Zn at a substitutional site neighboring Pt at a substitutional site in Si (spin magnetic moments of 0 and 1 μB in charge states 0 and -1, respectively) was studied in DFT-HSE06 (remark: other motions may carry the capture; such barriers missed their lab check, and real ones can be far lower), where its Marcus activation energy for hole capture by the defect in charge state -1 equals 1.05 eV.

As on N's site next to interstitial H in wurtzite GaN (space group P63mc) (net spin 1 μB at charge 0 and 0 μB at charge -1, in a metastable form at charge 0) was studied in HISS (remark: one charge is never the lowest (negative U); other motions may carry the capture; the carrier moves to other atoms on the way, and a lower barrier may exist; such barriers missed their lab check, and real ones can be far lower), where its Marcus activation energy for hole capture by the defect in charge state -1 equals 0.38 eV.

S at the O position in baddeleyite (ZrO2) (O site in a shell of 3 Zr, mean radius 2.09 Å, charge states +6 and +5 with net moments of 0 μB and 1 μB respectively, the +6 state being metastable) was studied in DFT-r2SCAN (remark: it has rearranged away from the named sites; one charge is never the lowest (negative U); an unsure charge correction; other motions may carry the capture; the carrier moves to other atoms on the way, and a lower barrier may exist; one vibration describes it poorly; from an extrapolated curve; such barriers missed their lab check, and real ones can be far lower), where its Marcus barrier for conduction-band electron capture by the +6 charge state equals 0.05 eV.

Au at the Hf position in baddeleyite-type HfO2 (spin magnetic moments of 1 and 0 μB in charge states -2 and -3, respectively) was studied in DFT-HSE06 (remark: it has rearranged away from the named sites; the carrier changes its orbital on the way; one vibration describes it poorly; the host also self-traps holes; such barriers missed their lab check, and real ones can be far lower), where its Marcus activation energy for hole capture by the defect in charge state -3 equals 0.38 eV.

Interstitial H next to interstitial O in β-Si3N4 (space group P63/m) (net spin 1 μB at charge 0 and 0 μB at charge -1, in a metastable form at charge 0) was studied in DD-r2SCAN (remark: one charge is never the lowest (negative U); from an extrapolated curve; such barriers missed their lab check, and real ones can be far lower), where its Marcus barrier for conduction-band electron capture by the 0 charge state equals 2.38 eV, its hole capture barrier E_b (classical, CCD, initial charge state q = -1) equals 0.01 eV and its Marcus activation energy for hole capture by the defect in charge state -1 equals 0.01 eV.

Co at the Si position in zinc-blende SiGe (space group F-43m, #216) (alloy with ordered site occupancy, spin-only moment 1 μ_B at charge state 0, 2 μ_B at charge state -1) was studied in DD-r2SCAN (remark: may be a broken-symmetry spin state; the carrier changes its orbital on the way; other motions may carry the capture; such barriers missed their lab check, and real ones can be far lower), where its Marcus activation energy for hole capture by the defect in charge state -1 equals 0.30 eV.

Within DD-r2SCAN, a vacancy of P in zinc-blende InP (space group F-43m) (net spin 1 μB at charge +2 and 0 μB at charge +1) (remark: one charge is never the lowest (negative U); one vibration describes it poorly; other motions may carry the capture; from an extrapolated curve; such barriers missed their lab check, and real ones can be far lower) is found to have a Marcus barrier for conduction-band electron capture by the +2 charge state of 0.22 eV.

Within DD-r2SCAN, interstitial Si in alpha-quartz SiO2 (space group P3_221, #154) (net spin moment: 0 μB for charge +4, 1 μB for charge +3, metastable defect configuration for charge +3) (remark: one charge is never the lowest (negative U); an unsure charge correction; the carrier changes its orbital on the way; one vibration describes it poorly; from an extrapolated curve; such barriers missed their lab check, and real ones can be far lower) is found to have a Marcus barrier for conduction-band electron capture by the +4 charge state of 0.27 eV and a Marcus activation energy for hole capture by the defect in charge state +3 of 0.06 eV.